Computed values

At the hybrid DFT (HSE06) level, a substitutional rhenium impurity at the silicon site (Re$_\text{Si}$) in alpha-quartz SiO$_2$ (P3$_2$21) (charge 0, spin 1/2, about C2 symmetry, nucleus: O with 2 Si at 1.61 to 1.62 Å, 3.47 Å from the atom with the most spin, mean of 2 alike) shows a ¹⁷O Fermi contact term of -0.52 MHz, a ¹⁷O dipolar hyperfine coupling T (A∥ = a$_{iso}$ + 2T) of -0.29 MHz, a ¹⁷O quadrupolar coupling constant C$_Q$ of -5.50 MHz, an electric field gradient asymmetry parameter of 0.22, an integrated spin magnetization in the atom's Voronoi volume of 0.000 electrons and a l = 1 component of the spin population in the atom's PAW sphere of 0.001 electrons. According to HSE06 on r²SCAN geometries, an O atom (bonded to 3 Ga; 3.42 Å from the defect) at an O vacancy holding one H (charge -1; as H on metal; the missing O was bonded to 3 Ga; nearest metals Ga at 1.8 Å, Ga at 1.8 Å, Ga at 1.9 Å, Zn at 3.6 Å and Ga at 3.6 Å) in amorphous oxide of Ga and Zn in the atomic ratio 5:1 (remark: such values missed their lab check; a learned potential made the glass; metals trap two of the electrons) has an electric quadrupole coupling constant C_Q of the O-17 nucleus of 5.99 MHz. According to HSE06 on r²SCAN geometries, an O atom (bonded to 2 In and 1 Zn; 3.92 Å from the defect) at interstitial H (charge +1; as a hydroxyl; nearest metals Zn at 2.4 Å, Zn at 2.4 Å, In at 2.5 Å, In at 2.6 Å and Ga at 2.7 Å) in amorphous phase of In-Ga-Zn-O with 2:1:2 cation stoichiometry (remark: such values missed their lab check; a learned potential made the glass) has an electric quadrupole coupling constant C_Q of the O-17 nucleus of 5.04 MHz. According to HSE06 (partly with r²SCAN force constants) + T-matrix, B on O's site in bixbyite In2O3 (Ia-3) (charge +5, B relaxed off the site, like an interstitial beside a vacancy) (remark: not checked against measurements; the defect's scattering is probably a little low; a charged defect's resonance can depend on the cell's size) has a lowest phonon scattering resonance frequency (sharp or broad) from phase-shift analysis of 2.2 THz. At the hybrid DFT (HSE06) level, the zinc–hydrogen complex (Zn$_\text{Al}$–H$_\text{i}$) in w-AlN (charge -1, spin 1/2, about Cs symmetry, nucleus: N with 4 Al at 1.87 to 1.92 Å and 1 H at 2.14 Å, 2.14 Å from the atom with the most spin) (remark: this charge is never the stable one) shows a ¹⁴N principal hyperfine coupling constant (smallest in magnitude) of 8.84 MHz, an intermediate-magnitude principal value of the ¹⁴N hyperfine tensor of 8.84 MHz, a largest-magnitude principal value of the ¹⁴N hyperfine tensor of 17.9 MHz and a part of the ¹⁴N hyperfine constant a$_{iso}$ due to core-electron spin polarization of -2.63 MHz. At the ωB97X-D3(BJ) level, gaseous Mo(C2H5)(C6H6)I(CO)2 shows an electric dipole moment of 6.63 D. At the r²SCAN molecular dynamics level, one impact of a neutral 25 eV Ar atom on pristine (100) facet of MgO (incident along the normal, aimed at a point 0.1 Å from the middle of the widest gap between the top atoms, on a line that passes 1.40 Å from O at the top and 1.45 Å from Mg at the top, slab at 0 K, at the moment of the greatest force on the projectile) (remark: the total energy wasn't well conserved; one trajectory, not a mean) shows an E$_{kin}$ of the projectile of 10.55 eV. According to HSE06-D3//r²SCAN+rVV10, acetylacetone (enol) adsorbed on GaN(10-10), with one NH2 on each top Ga and one H on each top N (coverage 1.01 per nm², reacted: split into C5H7O2 (unbound) and H (on N), 1 O-H bond opened) (remark: not checked against measurements; other products may be lower) has an adsorption energy with surface reaction, referenced to the gas-phase molecule (exothermic negative) of -1.28 eV. According to hybrid DFT (HSE06), the tungsten–vacancy complex (W$_\text{Hf}$–V$_\text{O}$) in baddeleyite-type HfO$_2$ (on the O site with 4 Hf neighbours at a mean 2.20 Å, net spin 2 μB at charge +2 and 1 μB at charge +1, in a metastable form at charge +2) (remark: the host also self-traps holes; such values missed their lab check) has a spectral width of the emission at T = 0 K (h⁺ capture, initial q = +1) of 0.48 eV. According to HSE06 on r²SCAN geometries, an In atom (bonded to 5 O at 2.14 to 2.16 Å) in amorphous phase of In-Ga-Zn-O with 2:1:3 cation stoichiometry (defect-free, quenched sample 5) (remark: such values missed their lab check, which had only other elements; a learned potential made the glass) has a C_Q(¹¹⁵In) of 249 MHz. According to HISS, boron substituting for silicon with added hydrogen close to the interface between Si$_4$O$_5$N$_2$ and Si(001) (3.5 Å into the Si from interface 1) (remark: one site in one model; not checked against measurements) has a hydrogen binding energy (positive when bound, relative to the free atom) for a charge-conserving reaction at q = -1 of 1.22 eV, a H detachment energy to a free atom (electron chemical potential at the Si valence band top, positive if bound) of 2.94 eV, an E$_{bind}$ (isolated H atom reference, E$_F$ = E$_V$ + E$_g$/2 of Si, > 0 if bound) of 2.24 eV and a hydrogen binding energy referenced to the free atom for a Fermi level at the silicon conduction band edge (positive when bound) of 1.54 eV. At the LAK on r²SCAN geometries level, an O atom (bonded to 3 Ga; to 2 Ga without the defect; 3.33 Å from the defect) at interstitial H (charge -1; as a hydroxyl; nearest metals Ga at 2.5 Å, Ga at 2.7 Å, Ga at 3.1 Å, Ga at 3.3 Å and Ga at 3.3 Å) in amorphous oxide of Ga and Zn in the atomic ratio 2:1 (remark: such values missed their lab check; a learned potential made the glass; metals trap two of the electrons; includes a lasting rearrangement of the glass) shows an electric quadrupole coupling constant C_Q of the O-17 nucleus of 5.86 MHz. According to PBEsol on r²SCAN geometries, Ga substituting for Ti in amorphous Ti$_{38}$B$_{25}$N$_{37}$ (mean over sites) (remark: not checked against measurements; a learned potential made the glass; sites were chosen for an easy hop of the host's atom) has a binding energy to a neighboring Ti vacancy (positive = attractive) of 0.02 eV. At the PBEsol on HSE06 geometries level, Si on Y's site next to a vacancy of O in cubic Y2O3 (Ia-3) (charge +2, spin 1/2, on the Y site with 6 O at a mean 2.28 Å, about C1 symmetry, nucleus: O with 1 Si at 1.68 Å and 3 Y at 2.51 to 2.80 Å, 4.21 Å from the atom with the most spin) shows a ¹⁷O Fermi contact term of -13.5 MHz, a ¹⁷O dipolar hyperfine coupling T (A∥ = a$_{iso}$ + 2T) of -1.37 MHz, a ¹⁷O quadrupolar coupling constant C$_Q$ of -3.78 MHz and an integrated spin magnetization in the atom's Voronoi volume of 0.028 electrons. According to HSE06 on r²SCAN geometries, an O atom (bonded to 1 In and 3 Ga; to 3 Ga without the defect; 3.11 Å from the defect) at interstitial H (charge -1; as a hydroxyl; nearest metals Ga at 2.5 Å, Ga at 2.5 Å, Ga at 2.5 Å, Ga at 2.6 Å and In at 2.8 Å) in amorphous oxide of In and Ga in the atomic ratio 1:2 (remark: such values missed their lab check; a learned potential made the glass; metals trap two of the electrons, and in HSE06 such forms are almost never as stable as charge +1; includes a lasting rearrangement of the glass) has an electric quadrupole coupling constant C_Q of the O-17 nucleus of -2.57 MHz. At the DFT (r2SCAN) level, Ru (Fm-3m) (in uniaxial strain normal to (100), lateral lattice held) (remark: run without spin, though a magnetic state lies lower at the highest stress) shows an interatomic distance for the most elongated Ru–Ru neighbor pair under 0% tensile strain of 2.676 Å, an interatomic distance for the most elongated Ru–Ru neighbor pair under 1.2% tensile strain of 2.692 Å, an interatomic distance for the most elongated Ru–Ru neighbor pair under 3% tensile strain of 2.717 Å and an interatomic distance for the most elongated Ru–Ru neighbor pair under 6% tensile strain of 2.758 Å.